Simulation summary

| formula | space group | system | functional | remark | result |
|---|---|---|---|---|---|
| AlBS3 | Cmc21, orthorhombic | - | r2SCAN+rVV10 | - | calculated layer band gap 2.60 eV |
| CuInTeS | Cc, monoclinic | (11-1)-oriented surface, outermost layer Cu, subsurface Te, from the bulk band edges | DFT-HSE06 | - | ionization potential 5.51 eV |
| Sc2AsSe | R-3m, rhombohedral | - | DFT-r2SCAN | - | volume 20.5 Å³ per atom |
| Mn3Co20B6 | Fm-3m, cubic | (100)-oriented surface, outermost layer half a plane of Mn, subsurface B | DFT-r2SCAN | - | tensile surface stress averaged over directions 1.4 N/m |
| AgMgGaSe3 | Cm | Ga on Mg's site | DFT-HSE06 | - | transition level above valence band (+1/0) 1.27 eV; transition level below conduction band (+1/0) 0.03 eV |
| MnSn3 | Cmce | (100) surface, ending in 2 Sn over Mn | DFT-r2SCAN | - | surface energy 0.50 J/m² |
| InGaZnO4 | P2/m, monoclinic | V_In-Sn_Ga associate, ordered arrangement of the alloy atoms | DFT-r2SCAN | Sn_Ga–v_In(+2) can rearrange into a lower defect; the host may rearrange around Sn_Ga–v_In(+2); a lower state of Sn_Ga–v_In(+2) may be missing; the host may rearrange around Sn_Ga–v_In(+1); Sn_Ga–v_In can rearrange into a lower defect | transition level above valence band (+2/+1) -0.11 eV |
| BaCuSF | P4/nmm | (100) surface, ending in BaCuSF over BaCuSF | DFT-r2SCAN | - | empty surface states below conduction bottom 0.22 eV; tensile surface stress averaged over directions -0.4 N/m |
| hexagonal La2O3 | - | Cl_i | r2SCAN with HSE06 band edges | - | zero phonon line (electron capture at charge 0) 3.15 eV; relaxation energy (electron capture at charge 0) 1.70 eV; emission peak if radiative (electron capture at charge 0) 1.45 eV; emission width at 300 K (electron capture at charge 0) 0.83 eV |
| Mo3P | I-42m, tetragonal | (101)-oriented surface, outermost layer Mo, subsurface Mo and Mo | DFT-r2SCAN | - | work function 4.08 eV |
| Sr(NO3)2 | Pa-3, cubic | S_O | r2SCAN with HSE06 band edges | further charges may be stable | transition level above valence band (+2/0) 1.21 eV; transition level below conduction band (+2/0) 4.67 eV |
| Mn3Fe2Si3 | P63/mcm, hexagonal | (0001)-oriented surface, outermost layer half a plane of Fe, subsurface Mn3Si3 | DFT-r2SCAN | - | moment within spheres of topmost atoms (Fe) 2.40 μB; moment within spheres of topmost atoms (Mn) 3.33 μB |